We ran DFT (PBEsol) on boundary diffusion of Ga in hcp Ru along the (10-11)[1-210] symmetric tilt boundary (remark: the same calculation in r2SCAN missed its lab check) and found that its energy barrier for migration along [1-210] of the pair formed by Ga on a Ru site and a Ru vacancy is 2.01 eV and its energy barrier for migration along [10-1-2] of the pair formed by Ga on a Ru site and a Ru vacancy is 2.71 eV.